formula, case, functional, remark, transition level above valence band of diamond (0/-1) [eV]
C dangling bond (backed by three C) near the SiO2/diamond(111) interface, 0.9 Å into the diamond from interface 1, r2SCAN, one site in one model; the same calculation in HSE06 failed its lab check on Si and SiC, 2.68